Computed values

hexagonal close-packed Ni
functional: r²SCAN
lowest ω_opt(Γ) (< 0 if imaginary): 110.7 cm-1

AlGaIn4P6 in No. 8
functional: PET-MAD-S 1.6 (machine-learned potential)
lowest ω_opt(Γ) (< 0 if imaginary): 55.70 cm-1

chalcopyrite CdSiAs2 in No. 122, +4.5% equibiaxial strain in (001)
functional: PET-OMat-S+D3(BJ) (machine-learned potential)
lowest ω_opt(Γ) (< 0 if imaginary): 40.61 cm-1

AlGaN2 in No. 31
functional: GGA-PBEsol
lowest ω_opt(Γ) (< 0 if imaginary): 156.5 cm-1

Be2Cd4S3Se3 in No. 156
functional: MACE-MPA-0 (machine-learned potential)
lowest ω_opt(Γ) (< 0 if imaginary): 26.51 cm-1

TiZrO4 in No. 13
functional: rigid-ion Morse (force field)
lowest ω_opt(Γ) (< 0 if imaginary): 157.2 cm-1

InGaSe2, sheet
functional: PET-OMat-S (machine-learned potential)
lowest ω_opt(Γ) (< 0 if imaginary): 41.43 cm-1

Ag3Cu3Sn2 in Pm
functional: PET-OMAD-S (machine-learned potential)
lowest ω_opt(Γ) (< 0 if imaginary): 67.73 cm-1